Computed values

Formula	Symmetry	Case	Theory	Remark	Result
Fe-Pd-Cu compound FePd3Cu	#63	(010) face, thickness t = 8.9 Å	HSE06 hybrid DFT	doubtful: it includes the strain energy of another functional's geometry	surface energy γ 1.29 J/m^2
hafnium germanide Hf5Ge3	#193	Ag_Hf (8-fold site), 1 in every 20 substituted	MS1	-	N(E) within ~0.4 eV of EF 0.512 states/eV per atom